First-principles data

According to GFN1-xTB (tight binding), Ga4AlP5 [R3m] (-2.25% biaxial strain in the (0001) plane) has an E(ε) − E(0) of 11.36 meV atom⁻¹ and a direction-averaged in-plane stress σip (positive for tension) of -3.779 GPa.
At the DFT-PBEsol level, monoclinic Ga3NPAs [No. 8] (+0.5% biaxial strain in the (001) plane) shows a DOS near EF (about ±0.4 eV) of 0.033 states/eV per atom, an E(ε) − E(0) of 0.434 meV atom⁻¹ and a direction-averaged in-plane stress σip (positive for tension) of 0.856 GPa.